First-principles data

We ran LDA on GeBi2In2Te7 (space group P-3m1) (remark: doubtful: it includes the strain energy of another functional's geometry) and found that its formation energy per atom is -0.18 eV/atom.
When InBAsN (space group R3m) is calculated with PET-OMat-S (machine-learned potential) (remark: doubtful: it includes the strain energy of another functional's geometry), the formation energy per atom is -0.10 eV/atom.
We ran LAK on In2AlGaN3As (space group Amm2) (remark: doubtful: the cell isn't fully relaxed) and found that its formation energy per atom is -0.25 eV/atom.
We ran PBE on Sn3STe2 (space group P-3m1) (P-3m1 order with 17% unlike pairs) and found that its formation energy per atom is -0.31 eV/atom.
We ran LDA on Ta3Ru3P2 (space group Pm) and found that its formation energy per atom is -0.36 eV/atom.
We ran revPBE on MgRuP2 (space group R3m) (remark: doubtful: it includes the strain energy of another functional's geometry) and found that its formation energy per atom is -0.07 eV/atom.
We ran PBEsol on InGa6N2Sb5 (space group R3m) and found that its formation energy per atom is 0.17 eV/atom.
We ran BLYP on CoNi2B3 (space group C2/m) and found that its formation energy per atom is -0.19 eV/atom.
We ran PBE on TmTbNi14Ga3 (space group R3m) and found that its formation energy per atom is -0.36 eV/atom.
When V4AlTe8 (space group F-43m) is calculated with PBE, the formation energy per atom is -0.37 eV/atom.
We ran SevenNet-0 (machine-learned potential) on SrCaPt3O8 (space group R3m) and found that its formation energy per atom is -1.35 eV/atom.
We ran PET-OMat-S (machine-learned potential) on HfZrTiN3 (space group P3m1) and found that its formation energy per atom is -1.78 eV/atom.
When AlNbO4 (space group Pbcn) is calculated with SevenNet-0 (machine-learned potential), the formation energy per atom is -2.77 eV/atom.
When LuInAl2As4 (space group P4/mmm) is calculated with PBEsol, the formation energy per atom is -0.40 eV/atom.
We ran r2SCAN+D3(BJ)-ATM on ZrSn2N4 (space group Pm) (remark: doubtful: it includes the strain energy of another functional's geometry) and found that its formation energy per atom is -0.42 eV/atom.
We ran PET-MAD-S 1.6 (machine-learned potential) on SnGeTe2 (space group P4/mmm) and found that its formation energy per atom is -0.12 eV/atom.
We ran r2SCAN on AgGaO2 (space group P3m1) (remark: doubtful: it includes the strain energy of another functional's geometry) and found that its formation energy per atom is -1.09 eV/atom.
We ran PBEsol on Cr4N (space group P-43m) and found that its formation energy per atom is 0.31 eV/atom.
When CdZnO2 (space group P3m1) is calculated with PBEsol (remark: doubtful: it includes the strain energy of another functional's geometry), the formation energy per atom is -1.18 eV/atom.
When In5P2Sb3 (space group R3m) is calculated with PBEsol, the formation energy per atom is -0.07 eV/atom.
When TiMoN2 (space group Pmm2) is calculated with vdW-DF-cx, the formation energy per atom is -1.51 eV/atom.
When Pr3Ni2Si7 (space group Amm2) is calculated with PBE, the formation energy per atom is -0.63 eV/atom.
We ran rVV10 on W2Mo2SeTe7 (space group Pm) and found that its formation energy per atom is -0.12 eV/atom.
We ran r2SCAN on Y2Re2AlSb (space group Amm2) and found that its formation energy per atom is -0.33 eV/atom.
When MnNiAs (space group Pmm2) is calculated with PBE (remark: doubtful), the formation energy per atom is -0.21 eV/atom.
When Co2CrCGe (space group Cmcm) is calculated with PBE, the formation energy per atom is 0.01 eV/atom.
When Cs2VF5 (space group Cmcm) is calculated with PBE+U, the formation energy per atom is -3.13 eV/atom.
We ran PBE on SnCdSeTe (space group P4/mmm) and found that its formation energy per atom is -0.36 eV/atom.
We ran PBE on InTiCN (space group R3m) and found that its formation energy per atom is -0.06 eV/atom.
We ran rev-vdW-DF2 on B4N3As (space group P-6m2) and found that its formation energy per atom is 0.18 eV/atom.
We ran RPBE on Ca2BiTaO6 (space group I4/m) (remark: doubtful: it includes the strain energy of another functional's geometry) and found that its formation energy per atom is -2.44 eV/atom.
When EuSrVO4 (space group I4mm) is calculated with PBEsol, the formation energy per atom is -2.94 eV/atom.